Simulation summary

rev-vdW-DF2//r2SCAN+rVV10 run on amorphous HfO2 with 6.7 OH per nm², reaction Hf(NMe2)4 → HfC8H24N4(H)* (in which the surface's O-H bond parts, with what it took from the surface in brackets; Hf(NMe2)4 = tetrakis(dimethylamido)hafnium) at a full inhibitor layer of CF3C2H4SH (bound by CF3C2H4SH + OH* → C3H4SF3* + H2O; 3.3 per nm²), 1.19 nm² cell (remark: not checked against measurements; from a constrained structure, not a true saddle; one patch of a glass that a learned potential made) finished: transition-state energy referenced to the reactants at infinite separation = -0.31 eV, transition-state energy relative to the adsorbed state = 0.38 eV